{"compound": "amorphous SiO2 surface with an F coverage of 4.1 nm⁻²", "system": "etch step (*O)2SiF2 + F(g) → (*O)SiF3 + *O• (F• breaking the Si-O back bond, from the Si side; once the site has reacted with 1 HF), initial bond lengths at one Si site: Si–F 1.56 and 1.57 Å, Si–O 1.60 and 1.60 Å, cell area 1.45 nm²", "method": "ωB97M-V//r2SCAN+rVV10 with a CCSD(T) cluster correction", "remark": "not checked against measurements; one patch of a glass that a learned potential made; one site of one small amorphous model; the surface is metastable, as it has a lower form", "reactant adsorption energy before reaction (negative means binding) [eV]": -0.10, "reaction energy with the separated reactants as the zero of energy [eV]": -0.81}